Computed values

* Ga₃P₂Sb (I4̄m2), ε_biax = +2.4% in the (001) plane, all other strains zero: DFT-r2SCAN average nearest-neighbor distance 2.470 Å, minimum first-shell distance around Sb 2.621 Å, distance from Sb to its farthest first-shell neighbor 2.621 Å
* Cu₅Co₄ (I4/mmm), keeping the Co₄Pt₅ lattice: DFT-PBEsol average nearest-neighbor distance 2.597 Å, mean bond length between the Cu site and its 12 nearest neighbours 2.661 Å
* WNb₃O₈ (Pm3̄m), uniaxial [111] strain of +2.4%, laterally clamped: DFT-r2SCAN average nearest-neighbor distance 2.130 Å, minimum first-shell distance around W 2.114 Å, distance from W to its farthest first-shell neighbor 2.131 Å
* Cs2KAlF6 (Fm-3m), on the lattice of Cs2KSbF6: DFT-HSE06 average nearest-neighbor distance 2.278 Å, mean bond length between the Al site and its 6 nearest neighbours 1.858 Å
* InGa2AlP4 (P-4m2), +1% biaxial strain in the (001) plane, other dimensions held: DFT-r2SCAN average nearest-neighbor distance 2.409 Å, minimum first-shell distance around P 2.389 Å, distance from P to its farthest first-shell neighbor 2.534 Å
* CdMg₂S₃ (Cc), keeping the Mg₂ZnS₃ lattice: DFT-r2SCAN average nearest-neighbor distance 2.394 Å, mean bond length between the Cd site and its 4 nearest neighbours 2.483 Å
* BeCd3Se2Te2 (Pmm2), on the lattice of BeHg3Se2Te2: DFT-r2SCAN average nearest-neighbor distance 2.614 Å, mean bond length between the Cd site and its 4 nearest neighbours 2.736 Å
* GaZr (P4/mmm), keeping the ZrAl lattice: DFT-r2SCAN average nearest-neighbor distance 2.992 Å, mean bond length between the Ga site and its 12 nearest neighbours 3.007 Å
* Ni₃S (Cmcm), keeping the Pd₃S lattice: DFT-PBEsol average nearest-neighbor distance 2.240 Å, mean bond length between the Ni site and its 2 nearest neighbours 2.282 Å
* Ga₂AlP₂Bi (Imm2), keeping the Ga₂AlP₂Sb lattice: DFT-PBEsol average nearest-neighbor distance 2.393 Å, mean bond length between the Bi site and its 4 nearest neighbours 2.661 Å
* Si₅CGe₄ (R3m), uniaxial [0001] strain of -3%, laterally clamped: DFT-r2SCAN average nearest-neighbor distance 2.227 Å, minimum first-shell distance around Ge 2.322 Å, distance from Ge to its farthest first-shell neighbor 2.342 Å
* InZnAs2 (P2/m), on the lattice of InAuAs2: DFT-r2SCAN average nearest-neighbor distance 2.602 Å, mean bond length between the Zn site and its 6 nearest neighbours 2.726 Å